DFT results

Task: estimate the r2SCAN meta-GGA result for ilmenite-type ZnGeO3 (space group #148).
Answer: O 2p electron count per atom (filled states) 5.1 and normalized first moment of the occupied O 2p projected density of states about the VBM -2.66 eV

Task: estimate the r²SCAN+rVV10 shifted to the HSE06 gap result for K2Hg3Br8 (space group C2/m).
Answer: zero-frequency electronic refractive index 1.89, high-frequency dielectric constant 3.57, index of refraction n for 589 nm light 1.96, static electronic birefringence 0.235, birefringence at 589 nm 0.266 and Abbe number 17

Q: What does r2SCAN meta-GGA give for DyMoO4Br (space group #2)?
A: The m*h,a is 0.38 m_e.

Q: What does r2SCAN meta-GGA give for Ba3Ge2Si2 (space group #12)?
A: The average Bader volume of Ba is 29.7 Å^3, the average Bader volume of Ge is 37.3 Å^3 and the average Bader volume of Si is 25.6 Å^3.

Task: estimate the r2SCAN meta-GGA result for Ba4Pt (space group Pm-3m).
Answer: 400–700 nm absorption cross section per volume of a sphere in water in the small-particle limit 37 μm²/μm³ and 700–1350 nm absorption cross section per volume of a sphere in water in the small-particle limit 9.0 μm²/μm³

Q: What does r2SCAN meta-GGA give for SrCaRu2Ge2 (space group #99)?
A: The magnitude of the Ca quadrupole coupling constant is 0.536 MHz, the frequency of the uppermost Ca NQR line is 0.115 MHz, the main component Vzz of the EFG tensor at Ru is 7.54 ×10²¹ V/m², the η of the EFG at Ru is 0.00, the magnitude of the Ru quadrupole coupling constant is 83.9 MHz and the frequency of the uppermost Ru NQR line is 25.2 MHz.

Q: What does r2SCAN meta-GGA give for ScMg4Zn5 (space group #123)?
A: The ΔHf is -0.15 eV/atom.

Q: What does r2SCAN meta-GGA give for Ru3Rh6Pt2 (space group #2)?
A: The density of states at the Fermi level is 1.05 per eV per atom.

Q: What does HSE06 hybrid DFT give for Sr2ZnSbO6 (space group #14)?
A: The theoretical energy gap for one spin direction is 4.39 eV.

Task: estimate the r2SCAN meta-GGA result for BaFe4P12 (space group Im-3).
Answer: main component Vzz of the EFG tensor at P -6.25 ×10²¹ V/m² and η of the EFG at P 0.69

Task: estimate the r2SCAN meta-GGA result for Mg2RuSn (space group #194).
Answer: interband contribution to ε2 at 0.5 eV 53, interband contribution to ε2 at 0.75 eV 28, interband contribution to ε2 at 1 eV 18, interband contribution to ε2 at 1.25 eV 26, interband contribution to ε2 at 1.5 eV 12 and interband contribution to ε2 at 2 eV 9.8

Task: estimate the r2SCAN meta-GGA result for double perovskite Sr2MgOsO6.
Answer: mean Os spin magnetic moment including the spin polarization it induces 1.98 Bohr magnetons

Q: What does r2SCAN meta-GGA give for Co2SbTe (space group #187)?
A: The ΔHf is -0.02 eV/atom.

Q: What does r2SCAN meta-GGA give for CsCaP3O9 (space group #62)?
A: The ΔHf is -2.65 eV/atom.

Task: estimate the r²SCAN+rVV10 shifted to the HSE06 gap result for KCuIrBr6 (space group #5).
Answer: refractive index for 589 nm light polarised parallel to the b-axis 1.91, n(589 nm) at 33° from c 1.96 and n (λ = 589 nm, E at 36° to a) 2.15

Task: estimate the r2SCAN meta-GGA result for Zn3Al4 (space group #191).
Answer: interband contribution to ε2 at 3 eV 6.9 and interband contribution to ε2 at 5 eV 1.3